Relaxed structures from a DFT study of these cases:
- bulk wurtzite Al0.86Sc0.14N; ordered alloy with zigzag chains of the rarer cation, stress-free
- bulk rock-salt VN; stress-free
- a shorted capacitor of wurtzite Al0.86Sc0.14N (0001) between V-ended VN(111) electrodes; 8 cation planes thick, ordered alloy with zigzag chains of the rarer cation, rock-salt VN strained to fit the film, abrupt single-domain model

They can include metastable forms, forms that only their symmetry keeps from distorting, and reference structures, such as a clean host or a free molecule. Many lattices were held, and may come from another functional. Learned potentials proposed many of the starting structures, and made any amorphous part.

A periodic stack of film and electrode (48 Al, 92 N, 8 Sc and 45 V atoms), relaxed in r2SCAN+rVV10 with its third lattice vector free:
193
Lattice="8.3742 0 0 -4.2013 7.2682 0 1.7041 3.8272 32.1188" pbc="T T T"
Al -0.579 3.311 0.009
Al 1.807 5.263 0.07
N 5.402 1.199 1.85
N 2.542 2.454 1.846
N -0.958 6.223 1.814
N -0.555 3.236 1.883
N 4.91 4.341 1.857
N 1.865 5.346 1.907
N 4.105 7.394 2.051
Sc 1.955 0.522 2.314
Al 7.17 1.56 2.488
Al 4.286 2.638 2.469
Al 1.241 3.639 2.47
Al -1.687 4.635 2.475
Al 3.637 5.627 2.493
Al 0.718 6.719 2.482
N 7.114 1.669 4.353
N 4.276 2.592 4.35
N 1.215 3.598 4.358
N -1.722 4.688 4.359
N 3.608 5.504 4.358
N 0.723 6.724 4.364
N 2.034 0.536 4.471
Al 2.503 2.306 4.948
Sc 4.209 7.414 4.875
Al 5.404 1.209 4.965
Al -0.562 3.299 4.961
Al 4.885 4.275 4.965
Al 1.843 5.293 4.963
Al -1.049 6.362 4.96
N 2.525 2.414 6.826
N 1.859 5.332 6.846
N -0.995 6.257 6.834
N 5.401 1.201 6.854
N -0.527 3.242 6.851
N 4.911 4.319 6.853
N 4.114 7.39 7.002
Al 1.246 3.643 7.447
Al 3.628 5.609 7.447
Al 0.722 6.712 7.449
Sc -2.259 7.785 7.398
Al 7.172 1.568 7.451
Al 4.284 2.626 7.457
Al -1.686 4.627 7.455
N 7.115 1.667 9.323
N 4.265 2.586 9.343
N 1.219 3.595 9.342
N 6.654 4.68 9.347
N 3.601 5.5 9.32
N 0.724 6.716 9.344
N -2.18 7.798 9.504
Al 5.404 1.204 9.943
Al -0.56 3.291 9.943
Al 4.879 4.275 9.941
Al 1.844 5.291 9.946
Sc 4.184 7.403 9.868
Al 2.499 2.309 9.951
Al -1.043 6.35 9.952
N 2.522 2.408 11.823
N 7.849 3.233 11.838
N 4.901 4.326 11.839
N 1.864 5.331 11.837
N -0.991 6.255 11.823
N 1.204 8.466 11.842
N 4.102 7.386 11.961
Al 7.18 1.555 12.444
Al 4.283 2.626 12.436
Al 1.25 3.643 12.434
Al 6.686 4.623 12.427
Al 0.722 6.708 12.439
Sc -2.28 7.775 12.375
Al 3.629 5.626 12.45
N 4.27 2.591 14.324
N 1.235 3.598 14.329
N 6.656 4.676 14.314
N 3.616 5.546 14.334
N 0.724 6.707 14.342
N 2.935 8.912 14.321
N -2.202 7.79 14.478
Al 2.503 2.292 14.939
Al 7.822 3.295 14.906
Al 4.887 4.286 14.91
Al 1.858 5.283 14.941
Al -1.058 6.349 14.932
Al 1.204 8.47 14.913
Sc 4.199 7.427 14.995
N 2.537 2.391 16.8
N 7.857 3.25 16.785
N 4.918 4.347 16.807
N -0.997 6.248 16.799
N 1.198 8.463 16.813
N 1.902 5.312 16.859
N 4.093 7.449 17.16
Al 6.697 4.609 17.445
Al 0.725 6.68 17.408
Al 4.302 2.636 17.456
Al 1.258 3.61 17.481
Al 3.668 5.623 17.483
Al 2.928 8.917 17.483
Sc -2.206 7.797 17.553
V 3.67 7.609 19.679
V 2.166 5.315 19.814
V -0.545 5.349 19.945
V 0.881 7.73 19.911
V 5.073 5.27 19.95
V 6.464 2.837 20.066
V 0.918 2.877 20.116
V 3.645 2.868 20.078
V -1.916 7.706 20.275
N 3.636 6.101 20.942
N 7.853 3.711 21.027
N 2.342 8.488 21.011
N 5.06 3.685 21.07
N 2.309 3.794 21.09
N 0.897 6.152 21.069
N 4.976 8.453 21.094
N 6.44 6.074 21.156
N -0.475 8.534 21.151
V 0.863 4.482 22.285
V 6.464 4.517 22.325
V 3.76 4.579 22.333
V 2.382 6.987 22.263
V 0.875 9.321 22.319
V 3.75 9.319 22.31
V -1.959 9.414 22.288
V 4.915 6.809 22.356
V -0.47 6.907 22.386
N 6.486 2.867 23.443
N 2.282 5.316 23.432
N 6.449 7.742 23.429
N 3.708 2.893 23.553
N 9.283 2.894 23.592
N 7.88 5.314 23.6
N 0.917 7.724 23.58
N 3.692 7.759 23.628
N 5.117 5.312 23.66
V 5.235 3.646 24.808
V 7.73 3.625 24.783
V 2.34 3.825 24.792
V 1.094 6.05 24.842
V 3.531 6.033 24.821
V 6.534 6.303 24.84
V -0.589 8.454 24.77
V 5.264 8.464 24.826
V 2.283 8.701 24.829
N 0.891 4.417 25.985
N 5.035 6.902 26.009
N 3.749 9.346 26.038
N 0.861 9.359 26.027
N 3.74 4.498 26.08
N 6.534 4.544 26.08
N -0.386 6.966 26.072
N 2.322 7.031 26.081
N -1.843 9.379 26.063
V 2.22 5.366 27.148
V 8.089 5.373 27.233
V 6.463 7.677 27.223
V 5.169 5.398 27.284
V 3.744 7.777 27.294
V -0.426 10.141 27.331
V 2.309 10.076 27.26
V 5.128 10.069 27.305
V 0.986 7.857 27.382
N 7.931 3.74 28.387
N 3.732 6.081 28.443
N 5.124 3.712 28.514
N 2.361 3.761 28.451
N 6.636 6.124 28.53
N 0.998 6.29 28.584
N -0.557 8.513 28.559
N 5.125 8.532 28.602
N 2.472 8.65 28.683
V 6.553 4.448 29.477
V 0.95 4.612 29.472
V 5.199 6.871 29.542
V 0.861 9.296 29.549
V 2.528 7.003 29.611
V 3.712 4.474 29.703
V 6.463 9.47 29.668
V 3.961 9.646 29.75
V 7.946 6.912 29.89
N 8.81 5.548 31.382
N 6.018 6.417 31.449
N -0.084 8.521 31.404
N 5.244 9.288 31.413
N 2.463 10.512 31.361
N 2.869 7.437 31.601
N 3.747 4.383 31.814
Sc 1.725 3.986 31.992
Al 7.126 5.014 32.087
Al 4.196 6.152 32.066
Al 6.54 8.109 32.102
Al 0.649 10.199 32.058
